Calculated properties

compound & method & remark & static relative permittivity \\
\hline
a-As31Te29Se40 (at.%) & r²SCAN & a learned potential made the glass & 18.7 \\
amorphous Ge22Si20Te51Se7 & r²SCAN & a learned potential made the glass & 14.4 \\
a-ZnO–In2O3–MgO (84.5 mol% ZnO, 7 mol% In2O3, 8.6 mol% MgO) & r²SCAN & a learned potential made the glass & 11.6 \\
amorphous Si81Zn19 oxide & r²SCAN & a learned potential made the glass & 4.72 \\
a-In2O3-ZnO-SnO2 (molar ratio 30.7:40.5:28.8) & r²SCAN & a learned potential made the glass & 15.1 \\
a-Ge20As45Se35 (at.%) & r²SCAN & a learned potential made the glass & 12.2 \\
a-Ga27As40Se33 (at.%) & r²SCAN & a learned potential made the glass & 14.7 \\
a-B2O3–SiO2–Y2O3 (46.8 mol% B2O3, 38.7 mol% SiO2, 14.5 mol% Y2O3) & r²SCAN & a learned potential made the glass & 6.28 \\
a-Al2O3–SiO2–P2O5 (53.5 mol% Al2O3, 42.5 mol% SiO2, 3.9 mol% P2O5) & r²SCAN & a learned potential made the glass & 6.32 \\
a-SnO2–In2O3–ZrO2–GeO2 (54.5 mol% SnO2, 21.2 mol% In2O3, 17 mol% ZrO2, 7.3 mol% GeO2) & r²SCAN & a learned potential made the glass & 16.2 \\
a-Zr0.72Si0.28O1.17N0.55 & r²SCAN & a learned potential made the glass & 18.8 \\
a-Ta2O5–SiO2 (85.2 mol% Ta2O5, 14.8 mol% SiO2) & r²SCAN & a learned potential made the glass & 16.7 \\
a-Ge16As44P7Se33 (at.%) & r²SCAN & a learned potential made the glass & 13.6 \\
a-HfO2–Y2O3–SiO2 (72.8 mol% HfO2, 15.6 mol% Y2O3, 11.6 mol% SiO2) & r²SCAN & a learned potential made the glass & 17.6 \\
amorphous In44Ga40Zn16 oxide & r²SCAN & a learned potential made the glass & 14.2 \\
a-ZrO2–Ta2O5–Lu2O3 (69.3 mol% ZrO2, 26.1 mol% Ta2O5, 4.6 mol% Lu2O3) & r²SCAN & a learned potential made the glass & 21.5 \\